Calculated properties

## pristine wurtzite ZnO(10-10), surface Zn atom (bonded to 3 O, and to Br of the adsorbate; level with the adsorbate-free surface's top heavy atom; Zn-O 1.94 to 2.08 Å, Zn-adsorbate Br 2.43 Å) beside reacted HBr (split into Br (on Zn) and H (on O)), adsorbed at an areal density of 0.75/nm²
r²SCAN ΔSCF on r²SCAN+rVV10 geometries results
remark: its lab check passed, but had no case like this; other products may be lower
Zn 2p3/2 chemical shift referenced to the substrate's own Zn 2p3/2 line: 0.88 eV
initial-state contribution to the Zn 2p3/2 core-level shift relative to the substrate peak: 0.76 eV
core-hole screening contribution to the Zn 2p3/2 BE shift relative to the substrate signal: 0.12 eV